Calculated properties

compound & symmetry & system & method & remark & result \\
\hline
ZrInGa2 & I-4m2 & - & MS1 & - & N(E) within ~0.2 eV of E$_F$ 0.270 states/eV per atom; average Fermi velocity 7.878 10⁵ m/s \\
As$_2$Ga$_2$In$_3$P$_3$ & Imm2 & +2% biaxial strain in the (001) plane & r2SCAN & - & E$_{strained}$ − E$_{unstrained}$ 6.036 meV per atom; average in-plane stress (σ$_{xx}$ + σ$_{yy}$)/2 (tensile > 0) 1.929 GPa \\
AsIn$_6$P$_5$ & P-4m2 & - & PBEsol & - & mean atomic volume 25.8 Å^3/atom \\
MoNiRu$_2$ & P4/mmm & - & SOGGA & - & mean atomic volume 12.9 Å^3/atom \\
CsKPdGe2 & P-6m2 & +1% biaxial strain in the (10-10) plane & SOGGA & - & theoretical E$_{gap}$ 0.36 eV \\
MgSe$_2$Zn & R3m & at 1.5 GPa & PBEsol & without LO-TO splitting & ω$_{max}$(Γ) 306 cm-1 \\
ReRh2 & Cmcm & - & SevenNet-0 (machine-learned potential) & - & E$_f$ -0.10 eV per atom \\
Cd$_2$PbS$_2$Se & Cmc2$_1$ & - & LDA & - & CBM effective mass 0.65 m_e \\
stannite Cu$_2$SiTe$_4$Zn & I-42m & at 6 GPa & PET-OMat-S (machine-learned potential) & - & mean atomic volume 24.8 Å^3/atom \\
ZrRuTe & F-43m & - & HSE06 & - & Poisson's ratio (Voigt–Reuss–Hill average) 0.302; polycrystalline longitudinal elastic wave velocity v$_l$ 5.438 km/s; transverse wave speed c$_T$ in a polycrystalline solid 2.898 km/s; Debye temperature Θ$_D$ from the average sound velocity 353.0 K \\
TiNb2Al9 & Fmmm & - & HSE06 & - & mean atomic volume 15.7 Å^3/atom \\
In2Ga2STe3 & P3m1 & -1.5% biaxial strain in the (0001) plane & rVV10 & - & E$_{strained}$ − E$_{unstrained}$ 3.172 meV per atom; average in-plane stress (σ$_{xx}$ + σ$_{yy}$)/2 (tensile > 0) -1.079 GPa \\
NbTa$_3$W$_2$ & P4/mmm & - & r2SCAN & - & lowest q = 0 optical phonon frequency ν$_{opt}$ (minus sign if imaginary) 62.35 cm-1 \\
AlLaS$_6$Sb$_2$ & R3m & - & MS1 & - & CBM effective mass 0.40 m_e \\
Cu$_2$KNaSe$_2$ & P-3m1 & - & HISS & - & theoretical E$_{gap}$ 1.73 eV \\
Cu$_4$GaHf & F-43m & - & revTPSS & - & E$_f$ -0.15 eV per atom \\